Computed values

wurtzite AlN [No. 186], Ca-on-Al substitution paired with a Ca-on-Al substitution, charge 0, spin 1, about C1 symmetry, nucleus: Ca with 5 N at 2.16 to 2.70 Å, part of the defect, 2.27 Å from the atom with the most spin; DD-PBE0 on HSE06 geometries; quadrupole coupling constant e²qQ/h of ⁴³Ca: 3.57 MHz; spin density integrated over the atom's Voronoi cell: 0.052 electrons